Simulation summary

## SrAgRhH6 (F-43m)
PET-OMAD-S (machine-learned potential) results
bulk modulus: 55 GPa

## MoRh3Ga2 (P4/mmm)
PET-OMat-S (machine-learned potential) results
bulk modulus: 205 GPa

## NiCo3 (Pmmm)
EAM (force field) results
bulk modulus: 178 GPa

## TaPt (P4/nmm, No. 129)
DFT (PBEsol) results
bulk modulus: 254 GPa

## Zr<sub>4</sub>Ta<sub>4</sub>AgAu<sub>3</sub> (I4mm, No. 107)
EAM (force field) results
remark: doubtful: it relaxed to a cell whose proportions differ from the given one's by over 8%
bulk modulus: 140 GPa

## CaSrICl<sub>3</sub> (R3m, No. 160)
DFT (PBEsol) results
bulk modulus: 20 GPa

## In<sub>8</sub>PAs<sub>3</sub>Sb<sub>4</sub> (R3m, No. 160)
PET-MAD-S 1.6 (machine-learned potential) results
bulk modulus: 49 GPa

## Au<sub>5</sub>In (P-62m, No. 189)
PET-MAD-S 1.6 (machine-learned potential) results
bulk modulus: 108 GPa

## HgZn<sub>3</sub>S<sub>3</sub>Se (R3m, No. 160)
Stillinger-Weber (force field) results
bulk modulus: 86 GPa

## Pd<sub>3</sub>CuIn<sub>2</sub> (P4/mmm, No. 123)
HSE12s results
bulk modulus: 131 GPa

## Ag<sub>2</sub>ZnSiSe<sub>4</sub> (Pc, No. 7)
PET-OMAD-S (machine-learned potential) results
bulk modulus: 58 GPa

## LaTi<sub>2</sub>Ge<sub>4</sub> (I4/mmm, No. 139)
DFT (PBEsol) results
bulk modulus: 104 GPa